Calculated properties

Calculations on the gas-phase reaction ZnCpCl → ZnCp + Cl with ωB97M-V//PBE0-D3(BJ) yield a bond dissociation energy at 298 K (as an enthalpy) of 428.0 kJ/mol, a Δ_rG (298 K, 1 bar) of 389 kJ/mol, a Δ_rG (500 K, 1 bar) of 360 kJ/mol and a Δ_rG (700 K, 1 bar) of 332 kJ/mol.

Calculations on an O atom (neighbours Ga at 1.87 Å (which has 4 O), Ga at 1.94 Å (5 O), Zn at 1.99 Å (6 O), Ga at 2.17 Å (4 O); 2.43 Å from the defect) at interstitial H (charge -1; as H on metal; nearest metals Ga at 1.6 Å, Ga at 2.2 Å, In at 2.2 Å, Ga at 2.8 Å and Zn at 3.0 Å) in amorphous InGaZnO4 (cooled at 270 K/ps) with LAK on r²SCAN geometries (remark: such values missed their lab check; a learned potential made the glass; usually not the lowest form at this charge) yield a ¹⁷O NMR quadrupolar coupling parameter C_Q of -3.09 MHz and a η_Q of 0.82.

With HSE06-D3(BJ)//r²SCAN+rVV10, we obtain for the etch step *OH + *OH → *O + H2O(g) (H2O forming from OH and a neighbouring OH; once the site has reacted with 2 HF) on amorphous HfO2 with an unpassivated surface (1.19 nm² supercell) (remark: not checked against measurements; one patch of a glass that a learned potential made; the initial surface may have a lower form) an activation energy barrier of 1.67 eV and a transition-state energy relative to the adsorbed products of 0.60 eV.

Calculations on the band of the bend of SiH bonded to two Cl and O (mixed with the skeletal bend at SiH bonded to two Cl and O; the higher in wavenumber of 2 such; one mode per cell) at the reacting site before the step O-SiHCl2* + H2O → O-SiHCl(OH)* + HCl (earlier: SiHCl3 binds at O-H and loses Cl as HCl) on a-SiO2 surface at a coverage of 4.1 OH/nm² (1.5 nm² surface cell) with DFT (PBEsol) (remark: such values missed their lab check in r2SCAN+rVV10; one small patch, and a learned potential made the glass) yield a ν̃_harm of 806 cm-1.

Calculations on the band of the bend of SiH bonded to Si (mixed with the bend of SiH bonded to three Si; one mode per cell) at the reacting site after the step SiH3* → SiH* + H2(g) (at two bonded surface atoms (Si-SiH3 and Si-H)) on otherwise H-covered Si(110) (1.3 nm² cell) with rev-vdW-DF2 (remark: the product may have lower forms) yield a ν̃_harm of 601 cm-1.

With PBE0-D3(BJ)//ωB97X-D3(BJ), we obtain for the gas-phase silylation reaction WOF4 + Si2H6 → WO(SiH3)F3 + SiH3F (remark: not checked against measurements) a 298 K reaction enthalpy of 8.5 kJ/mol.

With PBEsol ΔSCF on r²SCAN+rVV10 geometries, we obtain for an N atom (in C4H12HfN2; bonded to 2 C and Hf; one of 2 alike) of the adsorbed product of the step N-H* + N-Hf(NMe2)3* → (N)2Hf(NMe2)2* + HNMe2 (earlier: Hf(NMe2)4 binds at N-H and loses NMe2 as HNMe2) on (0001) face of beta-Si3N4 bearing 6.0 NH2 and 6.0 NH species per square nanometre (adsorption density 0.67 nm⁻²) (remark: its lab check passed, but had no case like this; the product may have lower forms) a N 1s binding energy (referenced to the vacuum level of the adsorbate-free surface, calibrated to one measured line) of 401.80 eV and a XPS chemical shift of N 1s from the substrate component of 1.25 eV.

Calculations on a N–Ge defect pair (N_C–Ge_C) in C [#227] (charge -1, atom: N with 2 C at 1.38 Å and 1 Ge at 1.71 Å, part of the defect) with PBEsol ΔSCF on r²SCAN geometries (remark: such values missed their lab check) yield a N 1s XPS chemical shift vs. N on the C site (q = +1) of -6.43 eV.